Computed values

optB88-vdW//rev-vdW-DF2 run on Br atom transfer from adsorbed SiH2Br to the Si-terminated C54-TiSi2(111) surface, leaving SiH2* (remark: the same calculation in rev-vdW-DF2 missed its lab check) finished: activation energy from the adsorbed reactant = 0.09 eV
r²SCAN+rVV10//rev-vdW-DF2 run on CHCHO(ads) → C2H2(ads) + O(ads) on the Ru(10-15) surface (remark: the same calculation in rev-vdW-DF2 missed its lab check) finished: activation energy from the adsorbed reactant = 0.71 eV
RPBE//rev-vdW-DF2 run on Mo(CH2CHCH2)3(CH2CHCH)(a) → Mo(CH2CHCH2)3(a) + CH2CHCH(a) on the molybdenum (110) surface (remark: the barrier may be far too high, as the path may not begin at the reactant's lowest pose; only an estimate, as no saddle converged) finished: activation energy from the adsorbed reactant = 1.12 eV
rev-vdW-DF2 run on BOC(CF3)(CHC(CF3)(O))* → hfac* + B* on the Ir(211) surface, hfac: hexafluoroacetylacetonate (remark: this method missed its lab check) finished: activation energy from the adsorbed reactant = 1.05 eV
r²SCAN+rVV10//rev-vdW-DF2 run on SiN* dissociation to N* + Si* over Si-terminated NiSi2(111) (remark: the same calculation in rev-vdW-DF2 missed its lab check; the surface itself rearranges) finished: activation energy from the adsorbed reactant = 1.31 eV
r²SCAN+rVV10//rev-vdW-DF2 run on dissociation step CO(a) → C(a) + O(a) on Rh(111) with a pre-existing adlayer of 4.0 C atoms per nm², 1.01 nm² surface supercell (remark: the same calculation in rev-vdW-DF2 missed its lab check on clean surfaces' barriers; the layer rearranges into a higher form than its reference, and a lower one may exist; the slab's lower magnetic state isn't used) finished: activation energy from the adsorbed reactant = 3.42 eV, reverse activation barrier from the separately adsorbed products = 1.80 eV, apparent activation energy relative to the gas-phase reactant = 1.36 eV, change in transition-state energy from the clean surface, with both energies relative to the gas = 0.84 eV
rev-vdW-DF2 run on AlH3–N(CH3)3 bond cleavage in adsorbed AlH3(N(CH3)3), leaving AlH3* and N(CH3)3*, on the Al/Sc-terminated (111) surface of Al3Sc (remark: this method missed its lab check; it probably has a faster way to split) finished: activation energy from the adsorbed reactant = 0.65 eV, apparent activation energy relative to the gas-phase reactant = -0.85 eV
r²SCAN+rVV10//rev-vdW-DF2 run on the reaction Al(CH3)2Cl* → Al(CH3)2* + Cl* on Al-terminated θ-CuAl2(001) precovered with 10.9 N per nm², 1.46 nm² cell (remark: the same calculation in rev-vdW-DF2 missed its lab check on clean surfaces' barriers; the surface itself rearranges; may include a further rebuilding of the surface) finished: activation energy from the adsorbed reactant = 0.99 eV, reverse activation barrier from the separately adsorbed products = 0.18 eV
optB88-vdW//rev-vdW-DF2 run on dissociation of adsorbed COH into adsorbed CO and an adsorbed H atom on Al-terminated γ-TiAl(110) (remark: the same calculation in rev-vdW-DF2 missed its lab check) finished: activation energy from the adsorbed reactant = 0.73 eV
r²SCAN+rVV10//rev-vdW-DF2 run on CH2CO(ads) → CHCO(ads) + H(ads) on the W(110) surface (remark: the same calculation in rev-vdW-DF2 missed its lab check) finished: activation energy from the adsorbed reactant = 0.50 eV, apparent activation energy relative to the gas-phase reactant = -2.82 eV
rev-vdW-DF2 run on splitting of chemisorbed SiHI3 into adsorbed SiI3 and a hydrogen adatom on Si-terminated NbSi2(10-12) (remark: this method missed its lab check; an adsorbate has partly split; the path may rise further; only an estimate, as no saddle converged) finished: activation energy from the adsorbed reactant = 0.33 eV
RPBE//rev-vdW-DF2 run on CHCCH* → CHC* + CH* on hex. MoSi2(10-11) (Si-term.) finished: activation energy from the adsorbed reactant = 1.97 eV
r²SCAN+rVV10//rev-vdW-DF2 run on splitting of chemisorbed CH2C(CH2)C(CH2)CH2 into adsorbed CH2C(CH)C(CH2)CH2 and a hydrogen adatom on Al-terminated RuAl(100) (remark: the same calculation in rev-vdW-DF2 missed its lab check) finished: activation energy from the adsorbed reactant = 1.90 eV
rev-vdW-DF2 run on the reaction MoO(NH)Cl4* → MoOCl4* + NH* on Mo/N-terminated β-Mo2N(001) (remark: this method missed its lab check) finished: activation energy from the adsorbed reactant = 0.49 eV
r²SCAN+rVV10//rev-vdW-DF2 run on the reaction MoHCp2* → MoH(Cp)* + (Cp)* on Si-terminated Mo3Si(110) (remark: the same calculation in rev-vdW-DF2 missed its lab check) finished: activation energy from the adsorbed reactant = 0.20 eV
RPBE//rev-vdW-DF2 run on the reaction CH3C(CH2)NCCHN* → CH3C(CH)NCCHN* + H* on Co/Si-terminated CoSi(100) finished: activation energy from the adsorbed reactant = 0.64 eV
rev-vdW-DF2 run on the reaction Al(hfac)(CH3)2* → Al(hfac)(CH3)* + CH3* on Cu(111), hfac: hexafluoroacetylacetonate (remark: this method missed its lab check) finished: activation energy from the adsorbed reactant = 0.58 eV, apparent activation energy relative to the gas-phase reactant = -0.01 eV
RPBE//rev-vdW-DF2 run on dissociation of adsorbed Ta(HI)(NH)I2 to adsorbed Ta(NH)I2 and HI on N-terminated ε-TaN(10-11) (remark: only an estimate, as no saddle converged; the top lies below the separated reactants or products) finished: activation energy from the adsorbed reactant = -0.24 eV